Computed values

With MACE-MPA-0 (machine-learned potential), we obtain for trigonal Hf<sub>2</sub>N<sub>6</sub>NbZr<sub>3</sub> in P3m1 a formation energy of -1.7 eV per atom.

Calculations on hexagonal Ag<sub>3</sub>Al<sub>6</sub>AuSr<sub>2</sub> in P-6m2 with PET-OMAD-S (machine-learned potential) yield a formation energy of -0.4 eV per atom.

Calculations on trigonal C<sub>4</sub>SiTi<sub>2</sub>V in P3m1 with AM05 yield a formation energy of 0.0 eV per atom.

With HSE06, we obtain for orthorhombic ordered Hg<sub>0.25</sub>Zn<sub>0.75</sub>Se<sub>0.75</sub>Te<sub>0.25</sub> in Pmm2 a formation energy of -0.7 eV per atom.

Calculations on orthorhombic Si<sub>2</sub>TaTi in Amm2 with optB88-vdW yield a formation energy of -0.5 eV per atom.

Calculations on orthorhombic Nb<sub>2</sub>P<sub>4</sub>TiW in Pmm2 with OFR2 yield a formation energy of -0.9 eV per atom.

With AM05, we obtain for rhombohedral AlGa<sub>2</sub>Sb<sub>5</sub>Tl<sub>2</sub> in R3m (remark: doubtful: it includes the strain energy of another functional's geometry) a formation energy of 0.0 eV per atom.

With r2SCAN+SOC, we obtain for rhombohedral ordered In<sub>0.6</sub>Ga<sub>0.2</sub>Al<sub>0.2</sub>Sb in R3m (remark: doubtful: it includes the strain energy of another functional's geometry) a formation energy of -0.2 eV per atom.

Calculations on cubic cadmium pyrotantalate (Cd<sub>2</sub>Ta<sub>2</sub>O<sub>7</sub>) in Fd-3m with r2SCAN yield a formation energy of -2.5 eV per atom.

With HSE06, we obtain for rhombohedral Cl<sub>3</sub>NaNi in R-3 a formation energy of -1.5 eV per atom.

Calculations on orthorhombic AlHf<sub>2</sub>Ni in Pmm2 with SCAN+rVV10 yield a formation energy of -0.3 eV per atom.

Calculations on zinc-blende beryllium telluride with rSCAN yield a formation energy of -0.5 eV per atom.